With PBEsol, we obtain for In2BSb3 (I-4m2) a bulk elastic modulus of 54 GPa.